* 6-atom Mo cluster on hydroxylated monoclinic HfO2(-111), with 2.3 terminal OH and 2.3 bridging OH per nm², unreacted with the surface: r2SCAN+rVV10 (remark: this method missed its lab check; rests on an intact structure that is metastable against reacting with the surface; the flat form isn't level) energy of the heaped or upright form less the flat-lying form -2.24 eV
* polar o-HfO2 co-doped with cation-site Gd (3.12%) and anion-site F (1.56%), stress-free, one quasi-random Hf31GdO63F cell: r2SCAN+rVV10 (remark: not checked against measurements) lattice constant a 5.242 Å, lattice constant b 5.031 Å, lattice constant c 5.059 Å
* perovskite SrTiO3 supercell of 8 formula units with 2 O replaced by N and another 1 O removed, lowest arrangement found, stress-free, space group P1, pseudocubic axes a ≤ b ≤ c: GGA-PBEsol (remark: not checked against measurements) lattice constant a 3.891 Å, lattice constant b 3.903 Å, lattice constant c 3.909 Å, volume per formula unit 59.35 Å³, mean bond angle at the anions that join octahedra 171.2 degrees, largest deviation of a cell angle from 90° 0.1 degrees
* tungsten disilicide (WSi2) (space group I4/mmm), oxygen atoms inserted at random interstitial positions, 5.8 per 100 lattice sites: GGA-PBEsol density 9.65 g/cm³, volume change from the perfect crystal with as many sites (uncertain by 0.5 points or more) 4.4 %
* polar orthorhombic (Pca21) Hf0.5Zr0.5O2 with Fe on 18.8% of the cation sites and compensating vacancies on 4.69% of the O sites, stress-free, one quasi-random Hf13Zr13Fe6O61 cell: r2SCAN+rVV10 (remark: an electronic state is unsure) mean static permittivity (at fixed strain) 24.3, static permittivity along the long axis a (at fixed strain) 21.6, static permittivity along b (at fixed strain) 25.3, static permittivity along the polar axis c (at fixed strain) 25.8
* loss of one H atom from adsorbed CH3CH2I to the Cu(111) surface, leaving CH3CHI* and H*: harmonic transition-state theory on RPBE//rev-vdW-DF2 log10 of the backward rate constant in s⁻¹ (300 °C, per site at unit coverages) 6.1, log10 of the reaction probability per collision from the gas (300 °C) -19.7
* the gas-phase ligand exchange SiHCl3 + Al(C2H5)3 → SiHCl2CH2CH3 + Al(C2H5)2Cl: r2SCAN-D4//ωB97X-D3(BJ) (remark: not checked against measurements) activation enthalpy at 298 K (from separated reactants, singlet path) 45.8 kJ/mol
* gas-phase dissociative ionization e⁻ + WCp(CO)(NO) → WCp(CO) + NO⁺ + 2 e⁻: r2SCAN-D4//ωB97X-D3(BJ) (remark: not checked against measurements; a ground state's spin is unsure) thermochemical threshold energy at 0 K 13.86 eV
* reactant complex of the gas-phase ligand exchange SiH3N(CH3)2 + AlI3 → SiH3I + Al(N(CH3)2)I2, singlet: ωB97M-V//ωB97X-D3(BJ) (remark: not checked against measurements) enthalpy at 298 K relative to the separated reactants -147.0 kJ/mol
* wurtzite GaN with B on 8.33% of the cation sites, (0001) film at +2% biaxial strain, one quasi-random Ga44B4N48 cell, uniform polarization reversal through the layered hexagonal structure: HSE06 on r2SCAN+rVV10 geometries (remark: not checked against measurements) switching barrier 414.9 meV per formula unit
* bare (110)-oriented molybdenum surface, C atom (bonded to H and 2 C, and to Mo of the surface) of intact adsorbed acetylacetone (enol), coverage 0.89 per nm²: r2SCAN+rVV10 bond length C-H 1.08 Å, shortest bond length C-C 1.43 Å, longest bond length C-C 1.46 Å, bond length C-Mo (to the surface) 2.22 Å, height above the adsorbate-free surface's top heavy atom 2.3 Å
* amorphous In-Ga-Zn oxide (In:Ga:Zn = 1:2:1), O atom (bonded to 1 In, 1 Ga and 1 Zn; 2.67 Å from the defect) at an O vacancy holding one H (charge -1; as H on metal; the missing O was bonded to 1 In and 2 Ga; nearest metals Ga at 1.9 Å, In at 2.5 Å, Ga at 2.7 Å, In at 3.0 Å and In at 3.6 Å): LAK on r2SCAN geometries (remark: such values missed their lab check; a learned potential made the glass; metals trap two of the electrons, and in HSE06 such forms are almost never as stable as charge +1; includes a lasting rearrangement of the glass) quadrupole coupling C_Q of ¹⁷O 5.29 MHz
* In2O3 (amorphous), In atom (bonded to 5 O; 2.84 Å from the defect) at interstitial H (charge -1; as a hydroxyl; nearest metals In at 2.6 Å, In at 2.7 Å, In at 2.7 Å, In at 2.8 Å and In at 2.9 Å): r²SCAN (remark: such values missed their lab check, which had only other elements; a learned potential made the glass; it may ionize in a larger cell; metals trap two of the electrons, and in HSE06 such forms are almost never as stable as charge +1) quadrupole coupling C_Q of ¹¹⁵In 165 MHz, field-gradient asymmetry η 0.37
* gaseous GaMe(NH2)⁻, singlet, anion of: amido(methyl)gallium: ωB97X-D3(BJ) Hirshfeld charge on the Ga atom -0.23 e, Hirshfeld charge on the methyl ligand -0.40 e, Hirshfeld charge on the amido ligand -0.37 e
* amorphous InGaZnO4, O atom (bonded to 1 In, 1 Ga and 2 Zn; 2.70 Å from the defect) at interstitial H (charge -1; as a hydroxyl; nearest metals Ga at 2.7 Å, In at 2.8 Å, In at 2.8 Å, Zn at 2.9 Å and In at 2.9 Å): r²SCAN (remark: such values missed their lab check; a learned potential made the glass; it may ionize in a larger cell; metals trap two of the electrons, and in HSE06 such forms are almost never as stable as charge +1) quadrupole coupling C_Q of ¹⁷O -3.18 MHz, field-gradient asymmetry η 0.56
* 2×1-reconstructed Si(100) slab with both atoms of every dimer singly F-terminated, C atom (in C3H9Si; bonded to 3 H and Si; one of 3 alike) of reacted SiHMe3 (split into C3H9FSi (with F from the slab, with no bond to the surface) and H (on Si)), coverage 0.85 per nm²: PBEsol ΔSCF on r2SCAN+rVV10 geometries (remark: not checked against measurements; other products may be lower) core-level C 1s binding-energy shift (relative to C bonded to 3 H and Si in gaseous SiHMe3) 0.04 eV
* Mo at the Σ11 (113)[1-10] STGB in fcc Ir, substituting for Ir, 8.16 solute atoms per nm²: r2SCAN + Landauer transport (remark: this method missed its lab check on pure metals' clean boundaries; the solute hardly binds there; the solute's site lies off the boundary plane; may not be converged) specific resistance added to the clean boundary's 0.455 fΩ m², specific resistance 0.739 fΩ m², mean electron reflection probability 60.1 %, Landauer conductance per area 0.8127 ×10¹⁵ S/m²
* a-GaZnO (Ga:Zn = 1:1), Ga atom (neighbours O at 1.79, 1.85 and 1.87 Å; nearest metal Ga at 2.60 Å; 1.61 Å from the defect) with the most spin in its sphere at an O vacancy (charge +1; the missing O was bonded to 3 Ga; nearest metals Ga at 1.6 Å, Ga at 1.9 Å, Ga at 2.7 Å, Zn at 3.2 Å and Zn at 3.2 Å): HSE06 on r2SCAN geometries (remark: a learned potential made the glass; this form is never the stable one in HSE06) net s spin on the atom (in its PAW sphere) 0.055 electrons, net p spin on the atom (in its PAW sphere) 0.099 electrons, net d spin on the atom (in its PAW sphere) 0.020 electrons
* CaHgSn (space group P6_3mc), r2SCAN structure: HSE ballistic conductance per area (across the (0001) plane) 0.0464 ×10¹⁵ S/m², ballistic conductance per area (across the (10-10) plane) 0.0804 ×10¹⁵ S/m², ballistic conductance per area (across the (11-20) plane) 0.0814 ×10¹⁵ S/m², ballistic conductance per area (across the (10-11) plane) 0.0748 ×10¹⁵ S/m²
* gaseous W(CO)(PH3)⁻, anion of: carbonyl(phosphine)tungsten: ωB97M-V//ωB97X-D3(BJ) (remark: spin-contaminated) ground-state spin multiplicity 2
* a-SiO2 with 4.1 F/nm², butanethiol adsorbed, 1.45 nm² cell: transition-state theory on r2SCAN+rVV10 (remark: not checked against measurements; one patch of a glass that a learned potential made; the slab has a lower form) Arrhenius activation energy of molecular desorption (250 °C) 0.54 eV, log10 of the prefactor of molecular desorption in s⁻¹ (250 °C) 17.0, log10 of the rate constant of molecular desorption in s⁻¹ (150 °C) 10.6, log10 of the rate constant of molecular desorption in s⁻¹ (250 °C) 11.8, log10 of the rate constant of molecular desorption in s⁻¹ (350 °C) 12.7
* gas-phase EI fragmentation ScOF + e⁻ → [ScF]⁺ + O + 2e⁻: ωB97M-V//ωB97X-D3(BJ) (remark: not checked against measurements; unsure, as CCSD(T) disagrees) thermochemical threshold energy at 0 K 13.03 eV
* single Mo adatom on monolayer MoS2 under 1.5% of biaxial tension: HSE06+D3(BJ)//r2SCAN+rVV10 (remark: the same calculation in r2SCAN+rVV10 missed its lab check on metal adatoms; the adatom is metastable, as it's lower once it enters or rearranges the surface) adsorption energy from the free atom (negative if bound) -1.656 eV
* MFM capacitor at 0 V (ferroelectric: tetragonal P4mm BaTiO3 (001), both electrodes: V (001)), 16 cation planes thick, ending in TiO2 below and BaO above, bcc V strained to fit the film, abrupt single-domain model, polarized away from the top interface, reached by spontaneous reversal from the opposite polarity: LDA on r2SCAN+rVV10 geometries (remark: the same calculation in HSE06 missed its lab check; the electrode is strained by up to 5.9%; carriers spilled into the film in r2SCAN+rVV10, so barriers and fields reflect a pinned band edge, not the interface) electron barrier (interface that the polarization points away from) -0.47 eV, electron barrier (interface that the polarization points toward) -0.05 eV, hole barrier (interface that the polarization points away from) 2.25 eV, hole barrier (interface that the polarization points toward) 1.83 eV